Simulation summary

Crystal & Space group & System & Functional & Remark & Result \\
\hline
Rh2PtCoAl4 & R-3m, No. 166 & - & PET-OMat-S (machine-learned potential) & without LO-TO splitting & highest-frequency Γ mode without LO–TO splitting 331 cm-1 \\
Ca2SnO4 & Pbam, No. 55 & P = 9 GPa & PBEsol & - & lowest optical phonon frequency at Γ (imaginary shown as negative) 109.1 cm-1; direction-averaged optical dielectric constant 4.002; long-wavelength refractive index n∞ averaged over polarisation directions 2.001 \\